Computed values

[r²SCAN] tetragonal Zn₄Ag₃Ti (space group P4/mmm): Ti 3d PDOS per atom integrated over occupied states = 3.2, Ti 3d-band center vs. EF (occupied states) = -1.55 eV, Ag 4d PDOS per atom integrated over occupied states = 9.9, Ag 4d-band center vs. EF (occupied states) = -5.33 eV, Zn 3d PDOS per atom integrated over occupied states = 10, Zn 3d-band center vs. EF (occupied states) = -7.65 eV
[r²SCAN] hexagonal SnAuNb₄B₂ (space group P-6m2): Sn 5p PDOS per atom integrated over occupied states = 2.6, Sn 5p-band center vs. EF (occupied states) = -3.58 eV, B 2p PDOS per atom integrated over occupied states = 2.4, B 2p-band center vs. EF (occupied states) = -3.04 eV
[r²SCAN+rVV10] monoclinic AcRbSiS₄ (space group P2₁/m): Rb 4p PDOS per atom integrated over occupied states = 6.0, occupied Rb 4p band center relative to the valence band maximum = -9.84 eV, Ac 6d PDOS per atom integrated over occupied states = 1.7, Ac 5f PDOS per atom integrated over occupied states = 0.5, occupied Ac 5f band center relative to the valence band maximum = -2.93 eV, Si 3p PDOS per atom integrated over occupied states = 2.2
[r²SCAN+rVV10] monoclinic PtTe₂Se₂ (space group C2/m): Se 4p PDOS per atom integrated over occupied states = 4.4, Se 4p-band center vs. EF (occupied states) = -3.27 eV
[r²SCAN] orthorhombic Zn₃La₂Ge₆ (space group Cmcm): Ge 4s PDOS per atom integrated over occupied states = 1.4, Ge 4s-band center vs. EF (occupied states) = -8.77 eV, Ge 4p PDOS per atom integrated over occupied states = 3.0, Ge 4p-band center vs. EF (occupied states) = -3.21 eV
[r²SCAN] orthorhombic Eu₃LiSiO₄Cl₃ (space group Pmna): O 2p PDOS per atom integrated over occupied states = 5.0, occupied O 2p band center relative to the valence band maximum = -6.10 eV, Cl 3p PDOS per atom integrated over occupied states = 5.5, occupied Cl 3p band center relative to the valence band maximum = -6.15 eV
[r²SCAN+U+rVV10] triclinic MnH₁₀C₈O₁₂ (space group P-1): O 2p PDOS per atom integrated over occupied states = 4.8, occupied O 2p band center relative to the valence band maximum = -5.05 eV
[r²SCAN+rVV10] orthorhombic InCaBr₃ (space group Cmcm): In 5s PDOS per atom integrated over occupied states = 1.9, occupied In 5s band center relative to the valence band maximum = -2.18 eV, In 5p PDOS per atom integrated over occupied states = 0.8, Br 4p PDOS per atom integrated over occupied states = 5.6, occupied Br 4p band center relative to the valence band maximum = -2.27 eV